Formula & Symmetry & System & Functional & Remark & Result \\
\hline
hydrogen interstitial defect in amorphous In-Ga-Zn oxide of metal composition In:Ga:Zn = 5:1:6 & - & - & HSE & a learned potential made the glass; not checked against measurements & site-to-site standard deviation of the minimum single-hop proton migration barrier to another O, q = +1 0.27 eV \\
W₅Si₃ (tungsten silicide) & I4/mcm, no. 140 & W-on-Si antisite (W_{Si}), on the 8-fold Wyckoff site (m.2m) & RPBE + dilute-defect thermodynamics & not checked against measurements & effective defect formation energy E_f,eff from the local Arrhenius slope of concentration at 300 °C, stoichiometric compound 0.36 eV; effective formation energy at 300 °C with 0.2 at.% excess Si 1.31 eV; effective formation energy at 300 °C with 0.2 at.% excess W 0.00 eV \\
clean tungsten (110) surface & - & inhibitor layer of hexamethyldisilazane (bound by SiMe3(NHSiMe3) → Si2C6H18N* + ½ H2), 1.48 nm² surface unit cell & RPBE//r2SCAN+rVV10 & r2SCAN+rVV10 missed its lab check on layers' densities and losses; a molecule has in effect broken & saturation coverage θ_sat (filled until no sites remain or further molecules gain over 0.9 eV less than the first) 2.7 molecules per nm² \\
W_n (n = 2) on a fluorinated α-Al₂O₃(0001) slab with 15.3 bridging F per nm² & - & unreacted adsorbed state & GGA-PBEsol & the same calculation in r2SCAN+rVV10 missed its lab check; the flat form isn't level & energy of the heaped or upright form less the flat-lying form 0.00 eV \\
Rh₃P₂ (rhodium phosphide) & P4̄m2, no. 115 & r²SCAN geometry & LAK & the lattice has imaginary phonons at 295 K in one or more functionals & average Fermi velocity 4.41 ×10⁵ m/s \\
the aqueous cleavage of the In-As bond of In(OH)2(H2O)-AsH2 (a cluster model of InAs) by H2SO4 & - & 3 further explicit waters, etchant at 1 mol/L, its parts already together, a path on which the metal first binds the new group & r2SCAN-D4/SMD//B3LYP-D4 & this method missed its lab check; the change with temperature is unreliable; the metal has fewer neighbors than in many solids, so may react far more easily than its film; the metal may hold too few waters; ωB97M-V's barriers on metals are below measured ones & log10(k_Eyring/s⁻¹) per bond at 80 °C with 1 mol/L pre-associated etchant -0.2; log10(k_Eyring/s⁻¹) per bond at 160 °C with 1 mol/L pre-associated etchant 2.5 \\
α-cristobalite SiO₂(101) surface with 4.9 Si-CH₃ groups per nm² & - & Cl atom (bonded to Al; one of 3 alike) of intact adsorbed AlCl3, 0.61 nm⁻² coverage & r2SCAN+rVV10 & - & r(Cl-Al) 2.11 Å; height z (z = 0 at the top heavy atom of the adsorbate-free surface) 1.1 Å \\
polar-face SiO₂/4H-SiC structure with one C atom near the interface replaced by Si & - & in 4H-SiC at a depth of 3.8 Å from its Si-face (0001) interface with SiO₂ (no. 1), 4 Si in the site's first shell & HISS & one site in one model; shallow levels aren't counted & most stable defect charge state at the valence-band edge of 4H-SiC 1 e; thermodynamically stable charge state with the Fermi level at the 4H-SiC CBM 0.00 e \\
amorphous InGaZnO₄ cooled from the melt at 270 K/ps & - & O atom (bonded to 1 In, 1 Ga and 1 Zn; to 2 In, 1 Ga and 1 Zn without the defect; 3.99 Å from the defect) at an O vacancy holding two H (charge +2; as one H on metal and a hydroxyl; the missing O was bonded to 2 Ga and 1 Zn; nearest metals Ga at 1.8 Å, Zn at 1.9 Å, Ga at 2.4 Å, In at 2.8 Å and Zn at 3.6 Å) & LAK on r2SCAN geometries & such values missed their lab check; a learned potential made the glass; includes a lasting rearrangement of the glass & C_Q(¹⁷O) 3.77 MHz \\
amorphous indium-gallium oxide (3:1 In:Ga) & - & In atom (bonded to 5 O; 3.95 Å from the defect) at an O vacancy (charge 0; the missing O was bonded to 3 In; nearest metals In at 1.7 Å, In at 2.0 Å, In at 2.1 Å, In at 3.7 Å and In at 3.7 Å) & LAK on r2SCAN geometries & such values missed their lab check, which had only other elements; a learned potential made the glass; the structure isn't a minimum in HSE06; it may ionize in a larger cell & C_Q (e²qQ/h) of ¹¹⁵In 178 MHz \\
supported Cu_3 cluster on bare GaAs(110) & - & lowest-energy geometry found, no chemical reaction with the support & rev-vdW-DF2 & the same calculation in r2SCAN+rVV10 missed its lab check; an atom lies within the surface & energy required to detach a single atom from the cluster onto the bare surface as an isolated adatom 0.44 eV \\
gas-phase dissociative electron attachment e⁻ + SiEt(OMe) → SiEt⁻ + OCH3 & - & - & r2SCAN-D4//ωB97X-D3(BJ) & not checked against measurements & thermochemical threshold at 0 K 3.37 eV \\
wz-GaN with Sc on 50% of all cation sites, ordered into alternate cation layers along c & - & variable-cell relaxation to zero stress, Ga₂₄Sc₂₄N₄₈ supercell & GGA-PBEsol & not checked against measurements & static k value perpendicular to the c-axis at fixed strain 12.33; static dielectric tensor component ε33 at fixed strain 14.33 \\
dimerized 2×1 (100) surface of Si₀.₅Ge₀.₅ with one hydrogen atom chemisorbed on each dimer atom & - & band of the antisymmetric C-H stretch of CH3 bonded to N (the lower in wavenumber of 2 such; 9 modes per cell) at the reacting site after the step Si-H* + Hf(NMe2)4 → Si-Hf(NMe2)3* + HNMe2, 1.2 nm² supercell & GGA-PBEsol & one random arrangement of the alloy; the product may have lower forms & intensity-weighted band centre (harmonic) 2915 1/cm \\
the reaction W((CH3)3CN)(N(CH3)2)2* → W(N(CH3)2)2* + (CH3)3CN* on Si-terminated tetragonal WSi2(112) & - & - & rev-vdW-DF2 & - & dTS(W-N), breaking bond 2.28 Å; imaginary frequency of the transition state (magnitude, rigid slab) 133 1/cm; Bader charge on the adsorbate in the transition state (net) -1.94 e; ZPE difference between transition state and initial state -0.07 eV \\
amorphous gallium-zinc oxide (2:1 Ga:Zn) & - & O atom (bonded to 2 Ga and 1 Zn; 2.50 Å from the defect) at an O vacancy holding one H (charge +1; as H on metal; the missing O was bonded to 3 Ga; nearest metals Ga at 1.8 Å, Ga at 2.0 Å, Ga at 2.3 Å, Zn at 3.2 Å and Ga at 3.3 Å) & LAK on r2SCAN geometries & such values missed their lab check; a learned potential made the glass & C_Q(¹⁷O) 5.16 MHz \\
isolated Cu_ad on Rh(111) with a 1/4 ML S adlayer & - & - & transition-state theory on PBEsol & not checked against measurements; the added element's arrangement is assumed & hopping rate per path in the easiest direction at 25 °C 5.4e+07 s⁻¹; hopping rate per path in the easiest direction at 100 °C 4.2e+08 s⁻¹; hopping rate per path in the easiest direction at 250 °C 4.3e+09 s⁻¹; hopping rate per path in the easiest direction at 400 °C 1.6e+10 s⁻¹ \\
monoclinic ZrO2(010) between TiN(001) electrodes with 5.5 more O per nm² & - & added O atom (bonded to 6 Ti at 2.16 to 2.27 Å; 4.3 Å into the electrode from the electrode's outer plane) at O on N's site (4.3 Å into the electrode from the electrode's outer plane) in a stack & r²SCAN & one small model of the interface & O Bader charge (ground state) -1.46 e \\
a-In–Ga–Zn–O with cation ratio In:Ga:Zn = 2:1:1 & - & In atom (bonded to 4 O and 2 H; to 5 O without the defect; 1.84 Å from the defect) at an O vacancy holding two H (charge 0; as two H on metals; the missing O was bonded to 1 In, 1 Ga and 2 Zn; nearest metals In at 1.9 Å, Ga at 2.0 Å, Zn at 2.1 Å, Zn at 2.2 Å and Zn at 3.6 Å) & r²SCAN & such values missed their lab check, which had only other elements; a learned potential made the glass & C_Q (e²qQ/h) of ¹¹⁵In -217 MHz; electric-field-gradient (EFG) asymmetry η 0.52 \\
adsorbed WCl₅ on clean TiN(100) & - & adsorbed as the whole molecule, 0.86 per square nanometre & r2SCAN+rVV10 & - & surface deformation energy 1.24 eV; adsorbate preparation energy 2.31 eV; interaction energy between the distorted adsorbate and distorted surface -9.37 eV; nonlocal dispersion contribution to the adsorption energy -0.78 eV; ΔZPE_ads 0.04 eV; highest harmonic wavenumber of the adsorbate 349 1/cm \\
isolated neutral Ar–Kr diatomic system & - & lowest-energy state found, separate α and β spatial orbitals & scalar-relativistic r2SCAN & - & ⟨S^2⟩ at 1.1 Å separation 2.00; ⟨S^2⟩ at 1.2 Å separation 0.00; ⟨S^2⟩ at 1.3 Å separation 0.00; ⟨S^2⟩ at 1.4 Å separation 2.00; ⟨S^2⟩ at 1.5 Å separation 0.00; ⟨S^2⟩ at 1.6 Å separation 0.00 \\
As2Se3 & C2/m & Ga on As's site, on the 4i site with 6 Se neighbours at a mean 2.68 Å, in the growth that favours it most, with chemical potentials relative to the elements of -1.43 eV for Ga and 0 eV for As & r2SCAN+rVV10 with HSE06 band edges & a lower state may be missing; not checked against measurements & defect formation energy of the -2 charge state for EF at the valence band edge 2.22 eV \\
single Hf atom adsorbed on unsupported monolayer h-BN with an O-substituted B vacancy (3 rim sites occupied by O) & - & transition-state structure for through-plane migration across the sheet & r2SCAN+rVV10 & - & vertical distance from the sheet midplane 0.55 Å; net atomic charge of Hf from Bader analysis 1.57 e; Hirshfeld atomic spin moment, Hf 1.10 Bohr magnetons; net magnetic moment (spin) 2 Bohr magnetons; r_min(Hf–O) 2.03 Å; r_min(Hf–B) 2.12 Å \\
CH₂CHC(ads) → CHCHC(ads) + H(ads) on Al-terminated Al₃Ta(110) & - & - & r2SCAN+rVV10//rev-vdW-DF2 & not checked against measurements & energy of reaction with all species adsorbed separately 0.35 eV \\
gas-phase dissociative ionization e⁻ + GeH3Me → GeH3 + CH3⁺ + 2 e⁻ & - & - & PBE0-D3(BJ)//ωB97X-D3(BJ) & not checked against measurements & thermochemical threshold at 0 K 13.23 eV \\
Ru(0001) slab with an adatom & - & reaction Ru(CO)2* → Ru(CO)2(g) at the added Ru atom (originally bonded to 3 Ru), surface unit cell of 1.57 nm² & RPBE//r2SCAN+rVV10 & not checked against measurements; a state may be metastable; its electronic state is in doubt & desorption energy of the etching product 3.17 eV \\
the reaction Mo(HCl)(NH2)Cl2* → Mo(NH2)Cl2* + HCl* on Mo/N-terminated β-Mo2N(001) & - & - & optB88-vdW//rev-vdW-DF2 & this method puts whole depositions too far uphill & energy of reaction with all species adsorbed separately 0.07 eV \\
gaseous BCl2(NEt2) & - & name: dichloro(diethylamino)borane & binary-encounter-Bethe (BEB) theory on Hartree-Fock orbitals with an ωB97M-V threshold & not checked against measurements & total electron impact ionisation cross-section at 10 eV 0.0914 Å²; total electron impact ionisation cross-section at 12 eV 0.380 Å²; total electron impact ionisation cross-section at 15 eV 1.85 Å²; total electron impact ionisation cross-section at 20 eV 6.21 Å²; total electron impact ionisation cross-section at 30 eV 12.8 Å²; total electron impact ionisation cross-section at 50 eV 18.6 Å² \\
Sc-doped wurtzite GaN with Sc on 41.7% of cation sites & - & single-domain (0001) epitaxial film, +2% biaxial strain, alloy modeled by one Ga₂₈Sc₂₀N₄₈ SQS & r²SCAN & not checked against measurements & e33 2.72 C/m²; e31 -0.46 C/m²; e15 -0.11 C/m²; substrate-clamped piezoelectric coefficient (e31,f) -2.53 C/m² \\
an isolated pair of neutral Be and Mn atoms & - & lowest electronic state found & scalar-relativistic r2SCAN & - & HOMO eigenvalue at an interatomic distance of 0.35 Å -4.18 eV; HOMO eigenvalue at an interatomic distance of 0.4 Å -3.40 eV; HOMO eigenvalue at an interatomic distance of 0.45 Å -2.79 eV; HOMO eigenvalue at an interatomic distance of 0.5 Å -2.38 eV; HOMO eigenvalue at an interatomic distance of 0.6 Å -2.03 eV; HOMO eigenvalue at an interatomic distance of 0.7 Å -2.01 eV \\
gas-phase ligand exchange Ir(acac)(CO)2 + SiH(CH3)3 → IrH(CO)2 + Si(CH3)3(OC(CH3)(CHC(CH3)(O))) & - & acac: acetylacetonate & ωB97X-D3(BJ) & - & molar entropy of the transition structure for elementary step 1 of 2 on the singlet PES relative to the separated reactants (298 K, 1 bar) -171.5 J/(mol K); zero-point part of the activation enthalpy with respect to the separated reactants in step 1 of the 2-step singlet mechanism 0.8 kJ mol⁻¹ \\
amorphous In-Ga-Zn oxide (In:Ga:Zn = 3:1:2) & - & In atom (bonded to 5 O; to 6 O without the defect; 3.63 Å from the defect) at interstitial H (charge -1; as a hydroxyl; nearest metals Zn at 2.2 Å, In at 2.4 Å, In at 2.6 Å, In at 2.7 Å and Ga at 3.0 Å) & HSE06 on r2SCAN geometries & such values missed their lab check, which had only other elements; a learned potential made the glass; metals trap two of the electrons, and in HSE06 such forms are almost never as stable as charge +1 & C_Q (e²qQ/h) of ¹¹⁵In -202 MHz \\